Simulation summary

Q: What does MACE-MPA-0 (machine-learned potential) give for cubic CsHgCl3 (space group Pm-3m) (+1.5% strain along [110], no Poisson relaxation)?
A: The ΔE vs. the undeformed cell is 0.951 meV atom⁻¹ and the axial stress under uniaxial loading (tensile positive) is 0.632 GPa.

Q: What does PBE+D3 give for CdI2-type SnSe2 (uniaxially strained by +1% along [1-100])?
A: The ΔE vs. the undeformed cell is 0.678 meV atom⁻¹ and the axial stress under uniaxial loading (tensile positive) is 0.861 GPa.

Q: What does DFT-PBE give for PtAgCu2 (space group R-3m) (uniaxially strained by +1.6% along [0001]) (remark: doubtful)?
A: The ΔE vs. the undeformed cell is 2.060 meV atom⁻¹.

Q: What does revPBE give for TiSiO4 (space group C2) (uniaxially strained by +1.5% along [001])?
A: The ΔE vs. the undeformed cell is 0.611 meV atom⁻¹ and the axial stress under uniaxial loading (tensile positive) is 0.695 GPa.